First-principles data

We ran r2SCAN+rVV10 on PSbSr₂Zn (space group P2₁/m) (at 600 K) and found that its lattice thermal conductivity (a) is 0.74 W/(m K), its lattice thermal conductivity (b) is 1.8 W/(m K) and its lattice thermal conductivity (c) is 0.71 W/(m K).
When Th3N4 (space group R-3m) (at 600 K) is calculated with r2SCAN meta-GGA, the lattice thermal conductivity is 2.8 W/(m K), the isotopically pure lattice thermal conductivity is 2.8 W/(m K), the lattice thermal conductivity in 100 nm grains is 2.2 W/(m K), the lattice thermal diffusivity is 1.2 mm²/s, the isochoric heat capacity is 2.32 MJ/(m³ K) and the heat capacity weighted anharmonic linewidth percent of frequency is 7.6.
When Ba₂CrO₄ (space group P2₁/c) (at 300 K) is calculated with r2SCAN+U, the lattice thermal conductivity is 0.91 W/(m K), the isotopically pure lattice thermal conductivity is 0.91 W/(m K), the lattice thermal conductivity in 100 nm grains is 0.85 W/(m K), the lattice thermal diffusivity is 0.45 mm²/s, the isochoric heat capacity is 2.02 MJ/(m³ K) and the heat capacity weighted anharmonic linewidth percent of frequency is 7.2.
When Ca₂Ge₂O₁₀TiZr (space group P-1) (at 300 K) is calculated with r2SCAN meta-GGA, the lattice thermal conductivity is 3.2 W/(m K), the isotopically pure lattice thermal conductivity is 3.2 W/(m K), the lattice thermal conductivity in 100 nm grains is 2.7 W/(m K), the lattice thermal diffusivity is 1.3 mm²/s, the isochoric heat capacity is 2.47 MJ/(m³ K) and the heat capacity weighted anharmonic linewidth percent of frequency is 3.2.
When Rh₅Ti₃ (space group Pbam) (at 600 K) is calculated with r2SCAN meta-GGA (remark: metallic, and in good metals electrons carry most of the heat; the lattice part leaves out scattering by electrons, so may be too high), the lattice thermal conductivity is 2.3 W/(m K), the isotopically pure lattice thermal conductivity is 2.3 W/(m K), the lattice thermal conductivity in 100 nm grains is 2.0 W/(m K), the lattice thermal diffusivity is 0.80 mm²/s, the isochoric heat capacity is 2.84 MJ/(m³ K) and the heat capacity weighted anharmonic linewidth percent of frequency is 2.5.
We ran r2SCAN meta-GGA on MgP₂Si (space group Pna2₁) (at 300 K) and found that its lattice thermal conductivity (a) is 21 W/(m K), its lattice thermal conductivity (b) is 23 W/(m K) and its lattice thermal conductivity (c) is 21 W/(m K).
When VO (space group Pmmn) (at 600 K) is calculated with r2SCAN+U, the lattice thermal conductivity is 26 W/(m K), the isotopically pure lattice thermal conductivity is 26 W/(m K), the lattice thermal conductivity in 100 nm grains is 17 W/(m K), the lattice thermal diffusivity is 6.8 mm²/s, the isochoric heat capacity is 3.88 MJ/(m³ K) and the heat capacity weighted anharmonic linewidth percent of frequency is 1.5.
We ran r2SCAN+rVV10 on SrLa2Se4 (space group Fd-3m) (at 300 K) and found that its lattice thermal conductivity is 2.2 W/(m K), its isotopically pure lattice thermal conductivity is 2.2 W/(m K), its lattice thermal conductivity in 100 nm grains is 1.6 W/(m K), its lattice thermal diffusivity is 1.9 mm²/s, its isochoric heat capacity is 1.13 MJ/(m³ K) and its heat capacity weighted anharmonic linewidth percent of frequency is 1.6.
When CuMgSe₄Zn₂ (space group I-42m) (at 300 K) is calculated with r2SCAN meta-GGA (remark: metallic, and in good metals electrons carry most of the heat; the lattice part leaves out scattering by electrons, so may be too high), the lattice thermal conductivity (a) is 9.3 W/(m K), the lattice thermal conductivity (b) is 9.3 W/(m K) and the lattice thermal conductivity (c) is 9.2 W/(m K).
We ran r2SCAN meta-GGA on La2Mn2O3Se2 (space group I4/mmm) (at 300 K) and found that its lattice thermal conductivity is 2.6 W/(m K), its isotopically pure lattice thermal conductivity is 2.6 W/(m K), its lattice thermal conductivity in 100 nm grains is 2.2 W/(m K), its lattice thermal diffusivity is 1.2 mm²/s, its isochoric heat capacity is 2.07 MJ/(m³ K) and its heat capacity weighted anharmonic linewidth percent of frequency is 5.4.
When CaNb₂O₄ (space group Pbcm) (at 600 K) is calculated with r2SCAN meta-GGA, the lattice thermal conductivity (a) is 16 W/(m K), the lattice thermal conductivity (b) is 5.1 W/(m K) and the lattice thermal conductivity (c) is 15 W/(m K).
We ran r2SCAN meta-GGA on icosahedral boron arsenide (AsB₆) (at 600 K) and found that its lattice thermal conductivity is 47 W/(m K), its isotopically pure lattice thermal conductivity is 49 W/(m K), its lattice thermal conductivity in 100 nm grains is 20 W/(m K), its lattice thermal diffusivity is 13 mm²/s, its isochoric heat capacity is 3.62 MJ/(m³ K) and its heat capacity weighted anharmonic linewidth percent of frequency is 0.55.
When TaNbO5 (space group Cc) (at 600 K) is calculated with r2SCAN meta-GGA, the lattice thermal conductivity (a) is 2.2 W/(m K), the lattice thermal conductivity (b) is 1.8 W/(m K) and the lattice thermal conductivity (c) is 1.4 W/(m K).
When AlK₂NaO₃ (space group Cmme) (at 300 K) is calculated with r2SCAN meta-GGA, the lattice thermal conductivity (a) is 5.5 W/(m K), the lattice thermal conductivity (b) is 2.8 W/(m K) and the lattice thermal conductivity (c) is 2.8 W/(m K).
When CaIn₂O₄ (space group Pnma) (at 300 K) is calculated with r2SCAN meta-GGA, the lattice thermal conductivity (a) is 2.3 W/(m K), the lattice thermal conductivity (b) is 5.6 W/(m K) and the lattice thermal conductivity (c) is 2.4 W/(m K).
When Cu₃S₂TaTe₂ (space group Cmm2) (at 600 K) is calculated with r2SCAN meta-GGA, the lattice thermal conductivity (a) is 2.3 W/(m K), the lattice thermal conductivity (b) is 2.2 W/(m K) and the lattice thermal conductivity (c) is 1.9 W/(m K).
When NOTe₂Y₃ (space group Pnma) (at 300 K) is calculated with r2SCAN meta-GGA, the lattice thermal conductivity (a) is 1.4 W/(m K), the lattice thermal conductivity (b) is 4.9 W/(m K) and the lattice thermal conductivity (c) is 1.9 W/(m K).
We ran r2SCAN+rVV10 on YPSe2S2 (space group P-1) (at 600 K) and found that its lattice thermal conductivity is 1.0 W/(m K), its isotopically pure lattice thermal conductivity is 1.0 W/(m K), its lattice thermal conductivity in 100 nm grains is 0.85 W/(m K), its lattice thermal diffusivity is 0.67 mm²/s, its isochoric heat capacity is 1.55 MJ/(m³ K) and its heat capacity weighted anharmonic linewidth percent of frequency is 4.3.
When AgInSe₄Sn (space group I-4) (at 600 K) is calculated with r2SCAN+rVV10, the lattice thermal conductivity (a) is 0.91 W/(m K), the lattice thermal conductivity (b) is 0.91 W/(m K) and the lattice thermal conductivity (c) is 0.91 W/(m K).
When BaCa₂OSb₂Sr (space group I4mm) (at 600 K) is calculated with r2SCAN+rVV10, the lattice thermal conductivity (a) is 2.4 W/(m K), the lattice thermal conductivity (b) is 2.4 W/(m K) and the lattice thermal conductivity (c) is 0.90 W/(m K).
We ran r2SCAN+U on CaFe3O5 (space group Cmcm) (at 600 K) and found that its lattice thermal conductivity is 3.1 W/(m K), its isotopically pure lattice thermal conductivity is 3.1 W/(m K), its lattice thermal conductivity in 100 nm grains is 2.7 W/(m K), its lattice thermal diffusivity is 0.84 mm²/s, its isochoric heat capacity is 3.64 MJ/(m³ K) and its heat capacity weighted anharmonic linewidth percent of frequency is 6.7.
We ran r2SCAN meta-GGA on SrCd2P2 (space group P-3m1) (at 300 K) and found that its lattice thermal conductivity (a) is 4.5 W/(m K), its lattice thermal conductivity (b) is 4.5 W/(m K) and its lattice thermal conductivity (c) is 3.5 W/(m K).
We ran r2SCAN meta-GGA on LiYbF4 (space group I41/a) (at 300 K) and found that its lattice thermal conductivity (a) is 5.0 W/(m K), its lattice thermal conductivity (b) is 5.0 W/(m K) and its lattice thermal conductivity (c) is 6.0 W/(m K).
We ran r2SCAN+U on O₈V₃Zn₂ (space group C2/m) (at 300 K) and found that its lattice thermal conductivity is 5.0 W/(m K), its isotopically pure lattice thermal conductivity is 5.0 W/(m K), its lattice thermal conductivity in 100 nm grains is 3.4 W/(m K), its lattice thermal diffusivity is 1.7 mm²/s, its isochoric heat capacity is 2.94 MJ/(m³ K) and its heat capacity weighted anharmonic linewidth percent of frequency is 4.5.
We ran r2SCAN+rVV10 on As₄Cd₂SiSn (space group I-4) (at 300 K) and found that its lattice thermal conductivity is 6.0 W/(m K), its isotopically pure lattice thermal conductivity is 6.1 W/(m K), its lattice thermal conductivity in 100 nm grains is 2.5 W/(m K), its lattice thermal diffusivity is 4.0 mm²/s, its isochoric heat capacity is 1.50 MJ/(m³ K) and its heat capacity weighted anharmonic linewidth percent of frequency is 1.3.
When Ga₂Se₂Te (space group I4₁md) (at 300 K) is calculated with r2SCAN+rVV10, the lattice thermal conductivity (a) is 3.1 W/(m K), the lattice thermal conductivity (b) is 3.1 W/(m K) and the lattice thermal conductivity (c) is 3.0 W/(m K).
When Ga₂Mg₂N₄Sr (space group Cm) (at 600 K) is calculated with r2SCAN meta-GGA, the lattice thermal conductivity is 4.3 W/(m K), the isotopically pure lattice thermal conductivity is 4.3 W/(m K), the lattice thermal conductivity in 100 nm grains is 3.3 W/(m K), the lattice thermal diffusivity is 1.4 mm²/s, the isochoric heat capacity is 2.99 MJ/(m³ K) and the heat capacity weighted anharmonic linewidth percent of frequency is 2.8.
We ran r2SCAN+rVV10 on Sb₃ScTe₆ (space group R-3m) (at 300 K) and found that its lattice thermal conductivity (a) is 1.9 W/(m K), its lattice thermal conductivity (b) is 1.9 W/(m K) and its lattice thermal conductivity (c) is 0.63 W/(m K).
We ran r2SCAN+rVV10 on ordered Ba₀.₅Sr₀.₅As₂ (space group Pm) (at 600 K) (remark: metallic, and in good metals electrons carry most of the heat; the lattice part leaves out scattering by electrons, so may be too high) and found that its lattice thermal conductivity (a) is 1.0 W/(m K), its lattice thermal conductivity (b) is 2.1 W/(m K) and its lattice thermal conductivity (c) is 0.71 W/(m K).
We ran r2SCAN meta-GGA on CaF₆Sr₂ (space group Immm) (at 600 K) and found that its lattice thermal conductivity is 2.7 W/(m K), its isotopically pure lattice thermal conductivity is 2.7 W/(m K), its lattice thermal conductivity in 100 nm grains is 2.3 W/(m K), its lattice thermal diffusivity is 1.0 mm²/s, its isochoric heat capacity is 2.64 MJ/(m³ K) and its heat capacity weighted anharmonic linewidth percent of frequency is 7.1.
We ran r2SCAN meta-GGA on MoPt2-type Pt₂W (at 600 K) (remark: metallic, and in good metals electrons carry most of the heat; by r2SCAN, their part is 45 W/(m K) at 300 K; the lattice part leaves out scattering by electrons, so may be too high) and found that its lattice thermal conductivity (a) is 8.8 W/(m K), its lattice thermal conductivity (b) is 5.3 W/(m K) and its lattice thermal conductivity (c) is 4.6 W/(m K).
We ran r2SCAN+U on Ni₂O₇V₂ (space group P2₁/c) (at 300 K) and found that its lattice thermal conductivity (a) is 7.7 W/(m K), its lattice thermal conductivity (b) is 8.8 W/(m K) and its lattice thermal conductivity (c) is 8.4 W/(m K).